Simulation summary

At the HSEsol level, a sheet of Hf2ZrTiS8 shows an ionization potential (IP) of 6.85 eV.
According to PBE+U, Na4Mn3FeO8 (P2/m, monoclinic) has an E_f of -1.97 eV atom⁻¹.
According to GGA-PBE, thallium(I) chloride (TlCl) (F-43m, cubic) has a speed of sound (shear waves, polycrystal) of 0.356 km/s and a ΘD (elastic) of 33.66 K. When TlCl (CsCl type, Pm-3m) is measured, the transverse speed of sound is 1.147 km/s (300 K, Hill average from single-crystal constants, ultrasonic pulse). When TlCl (Pm-3m) is measured, the Debye temperature is 125 K (from elastic constants).
At the PBE+D3(BJ) level, HfZrS4 (P2/m) (-2% biaxial strain in the (100) plane) shows a cell volume per atom of 21.0 Å³/atom.